| Crystal | Symmetry | System | Method | Remark | Work function φ [eV] |
|---|---|---|---|---|---|
| Ag2Cu5 | R-3m | (10-11) surface, 11.5 Å film | vdW-DF-cx | - | 4.41 |
| Bi₄Sc₅Se | - | thin film exposing the (001) face, ~15 Å thick, indexed on the ordered crystal's axes, outermost Bi replaced by As | LDA | - | 3.64 |
| InNi₂Zr₂ (1 1 0) | Cmmm | 7.5 Å thick film | r²SCAN+rVV10 | - | 3.70 |
| MoTa₃Si₂ (1 1 0) | Fmm2 | 8.7 Å thick film | LDA | - | 4.02 |
| SnHf₂Se₅Te | Cm | freestanding sheet, 2-layer slab | rVV10 | doubtful | 5.65 |
| NiPd₂Co₂ (112̄0) | R3m | 5.2 Å thick film | HSE12s | doubtful: the run may have ended in a false, metastable or unconverged electronic or spin state | 4.53 |
| Nb₂Te₃ (1 0 0) | C2/m | 6.2 Å thick film | HSE06 | - | 4.73 |
| Pt₈V | - | thin film exposing the (110) face, slab thickness of about 12 Å | r2SCAN | - | 5.45 |
| RuNb₂Te₄ | - | thin film exposing the (110) face, ~11 Å thick, indexed on the ordered crystal's axes, outermost Te replaced by S | HSE06 | - | 4.68 |
| Zr2TaGe2 | P4/mbm | (100) surface, 10.4 Å film | r2SCAN | - | 3.79 |
| CoNiSi2 | P21 | (100) surface, 4.4 Å film | LDA | - | 4.88 |
| AlNi₇ (1 0 0) | I4/mmm | 3.5 Å thick film | r²SCAN+rVV10 | - | 4.89 |
| Sn₄AgSe₅ (1 1 0) | I4/m | 13.0 Å thick film | PBEsol | - | 4.51 |
| Mo₂NbSe₄Te₂ | - | neutral Mo monovacancy (next to 6 Se) in a sheet, supercell of 27 atoms | r²SCAN+SOC | - | 5.12 |
| Zn₄AgBa₅ (1 1 0) | P4/mmm | 11.3 Å thick film | HISS | - | 2.48 |
| TiCoPtGa | - | (100) film, about 10 Å thick, with Pb for the outermost Ga | BEEF-vdW | - | 4.35 |